| Crystal | Case | Method | Remark | Result |
|---|---|---|---|---|
| short-circuited TiN(111)/Hf0.5Zr0.5O2(001)/TiN(111) capacitor with a polar Pca2_1 film and Ti-terminated electrodes | 8 cation planes thick, ordered alloy, rock-salt TiN strained to fit the film, abrupt single-domain model, polarization counted from cubic fluorite, with Y in place of all the outermost cations and 1/2 O removed for each outermost cation at its top interface | r²SCAN+rVV10 | not checked against measurements | change in mean electron barrier of both interfaces on polarization reversal (Pup − P_down) -0.44 eV; net energy change on reversing the polarization from down to up -0.61 J m⁻²; top-electrode voltage needed to cancel the built-in energy bias between the two polarities, to first order 0.72 V |
| a shorted capacitor of wurtzite Al0.67Sc0.33N (0001) between Ti-ended TiN(111) electrodes | 8 cation planes thick, ordered alloy with zigzag chains of the rarer cation, rock-salt TiN strained to fit the film, abrupt single-domain model, with Mo in place of the metal of the electrode's first plane at its top interface | r²SCAN+rVV10 | not checked against measurements; the electrode is strained by up to 5.6%; an electrode reconstructed | change in mean electron barrier of both interfaces on polarization reversal (Pup − P_down) -0.11 eV; net energy change on reversing the polarization from down to up -0.55 J m⁻²; top-electrode voltage needed to cancel the built-in energy bias between the two polarities, to first order 0.24 V |
| shorted capacitor with a tetragonal PbTiO3 (001) ferroelectric layer (P4mm) on SrRuO3(001) with SrO termination and under Pd(001) | 17 cation planes thick, ending in TiO2, cubic perovskite SrRuO3 and fcc Pd strained to fit the film, abrupt single-domain model | r²SCAN+rVV10 | not checked against measurements; sensitive to spin; a band edge is near the Fermi level in r2SCAN+rVV10, so carriers may spill into the film; carriers spilled into the film in r2SCAN+rVV10, so barriers and fields reflect a pinned band edge, not the interface | change in mean electron barrier of both interfaces on polarization reversal (Pup − P_down) 0.45 eV |
| tetragonal P4mm PbZr0.5Ti0.5O3(001) ferroelectric capacitor with Cr(001) electrodes under short-circuit boundary conditions | 16 cation planes thick, ending in (Zr,Ti)O2 below and PbO above, ordered alloy, bcc Cr strained to fit the film, abrupt single-domain model | RPBE on r²SCAN+rVV10 geometries | not checked against measurements; sensitive to spin; a band edge may be pinned at the Fermi level; carriers spilled into the film in r2SCAN+rVV10, so barriers and fields reflect a pinned band edge, not the interface; electrons in the film probably pin an interface's barrier | change in mean electron barrier of both interfaces on polarization reversal (Pup − P_down) 0.29 eV |
| tetragonal P4mm PbTiO3(001) ferroelectric capacitor with Ir(001) electrodes under short-circuit boundary conditions | 16 cation planes thick, ending in TiO2 below and PbO above, fcc Ir strained to fit the film, abrupt single-domain model | LDA on r²SCAN+rVV10 geometries | not checked against measurements; carriers spilled into the film in r2SCAN+rVV10, so barriers and fields reflect a pinned band edge, not the interface | change in mean electron barrier of both interfaces on polarization reversal (Pup − P_down) 0.56 eV |
| a shorted capacitor of polar (Pca21) HfO2 (001) between Ti-ended TiN(111) electrodes | 8 cation planes thick, rock-salt TiN strained to fit the film, abrupt single-domain model, polarization counted from cubic fluorite, with 1 O removed for each outermost cation at its top interface | PBEsol on r²SCAN+rVV10 geometries | not checked against measurements; electrons in the film probably pin an interface's barrier | change in mean electron barrier of both interfaces on polarization reversal (Pup − P_down) -0.54 eV |